compound	system	theory	remark	result
monoclinic (P21/c) Hf0.5Zr0.5O2 with Gd on 3.12% of the cation sites and Ta on 3.12% of the cation sites	stress-free, one quasi-random Hf15Zr15GdTaO64 cell	r2SCAN+rVV10	-	⟨ε^S⟩, static relative permittivity 18.8; minimum principal static dielectric constant (clamped, constant strain) 15.3; intermediate principal component of the static permittivity tensor (clamped) 19.7; largest principal low-frequency dielectric constant, clamped (fixed strain) 21.5
perovskite BaTiO3 with 3 Zr for Ti in 8 formula units	one quasi-random cell, stress-free, space group Cm, pseudocubic axes a ≤ b ≤ c, single domain at 0 K and fixed strain	r2SCAN+rVV10 with PBEsol's Born charges and ε∞	this method missed its lab check; the cell is polar, so this may be a frozen ferroelectric's response	Tr(ε_static)/3 47.9; static κ along the a axis 51.3; static permittivity in the b direction 46.2; static relative permittivity along the c axis 46.2
rutile TiO2 with 1 Al for Ti and 1 Sb for Ti in 8 formula units	lowest arrangement found, stress-free, space group Imm2, the ideal rutile cell's axes a ≤ b, single domain at 0 K and fixed strain	r2SCAN+rVV10 with PBEsol's Born charges and ε∞	this method missed its lab check; functionals disagree on whether it's polar; undoped rutile TiO2 comes out much too soft	Tr(ε_static)/3 204; static κ along the a axis 252; static permittivity in the b direction 252; static relative permittivity along the c axis 108
(La, W)-codoped t-HfO2 (P42/nmc) with dopants on 12.5% and 6.25% of cation sites, respectively	fully relaxed Hf26La4W2O64 supercell, one special quasi-random structure	r2SCAN+rVV10	this method missed its lab check; the tetragonal cell is distorted, and is tetragonal only on average	⟨ε^S⟩, static relative permittivity 34.4; minimum principal static dielectric constant (clamped, constant strain) 23.3; intermediate principal component of the static permittivity tensor (clamped) 34.6; largest principal low-frequency dielectric constant, clamped (fixed strain) 45.3
perovskite (SrTiO3)_8 containing 4 substitutional Ca at Sr positions	one quasi-random cell, (001) film clamped to the lattice of SrVO3, space group Pm, pseudocubic axes a ≤ b, single domain at 0 K and fixed strain	DFT (PBEsol)	the same calculation in r2SCAN+rVV10 missed its lab check; the perovskite cell's tilts and polarity may come from its cation order; for one orientation of the dopants; the cell is polar, so this may be a frozen ferroelectric's response; omits the quantum motion that keeps real SrTiO3 non-polar	Tr(ε_static)/3 114; out-of-plane static κ 50.6; static κ along the a axis 131; static permittivity in the b direction 160; static relative permittivity along the c axis 50.6
vacancy-compensated Ga-doped Pca2₁ ZrO2, Ga on 6.25% of cation sites and vacancies on 1.56% of O sites	(111) growth plane, +1% biaxial strain, disorder represented by a single quasi-random Zr30Ga2O63 supercell	DFT (r2SCAN)	not checked against measurements	⟨ε^S⟩, static relative permittivity 28.9; low-frequency dielectric constant along the growth direction at constant strain 30.4; average high-frequency dielectric constant ε_∞ 4.95; static dielectric tensor component ε_11 at fixed strain, with 1 along the long axis a 21.7; low-frequency dielectric constant along [010], clamped cell 30.2; ε_33^S (static, polar axis c) 34.8
o-HfO2 (Pca2₁, polar)	(011)-oriented film, +2% biaxial strain	DFT (PBEsol)	not checked against measurements	⟨ε^S⟩, static relative permittivity 24.6; low-frequency dielectric constant along the growth direction at constant strain 24.7; average high-frequency dielectric constant ε_∞ 5.12; static dielectric tensor component ε_11 at fixed strain, with 1 along the long axis a 21.5; low-frequency dielectric constant along [010], clamped cell 26.8; ε_33^S (static, polar axis c) 25.4
vacancy-compensated Cd-doped Pca2₁ Hf0.5Zr0.5O2, Cd on 3.12% of cation sites and vacancies on 1.56% of O sites	fully relaxed Zr16Hf15CdO63 supercell, one special quasi-random structure	DFT (PBEsol)	-	⟨ε^S⟩, static relative permittivity 24.2; static dielectric tensor component ε_11 at fixed strain, with 1 along the long axis a 21.3; low-frequency dielectric constant along [010], clamped cell 26.1; ε_33^S (static, polar axis c) 25.2